{"formula": "bare MgO(100) surface", "case": "surface Mg atom (bonded to 4 O, and to 2 F of the adsorbate; level with the adsorbate-free surface's top heavy atom) beside the adsorbed product of the step WF6 → WF5* + F*, θ = 0.71 nm⁻²", "xc": "r2SCAN ΔSCF on r2SCAN+rVV10 geometries", "remark": "its lab check passed, but had no case like this; the product may have lower forms", "Mg 2p3/2 BE shift from the substrate signal [eV]": 0.64, "initial-state contribution to the substrate-referenced magnesium 2p3/2 binding-energy shift [eV]": 0.36, "core-hole screening contribution to the Mg 2p3/2 BE shift relative to the substrate signal [eV]": 0.28}